Simulation summary

## bilayer of α-In2Se3 (fourfold side down) on α-In2Se3 (fourfold side up) with its upper layer shifted 5/12 of the cell's long diagonal from AcBbA AbBcA stacking, under a vertical pressure of 0.5 GPa, sites lettered from the bottom, anions in capitals, AcBbA BcCaB is at 1/3
r2SCAN+rVV10 results
remark: not checked against measurements; a layer's own planes slip at some shifts, so it may keep its form only by symmetry
energy (enthalpy) relative to AcBbA BcCaB stacking: 12.24 meV per unit cell
interlayer spacing between the facing atomic planes: 3.079 Å
electrostatic potential step (vacuum above minus below): -1.1 mV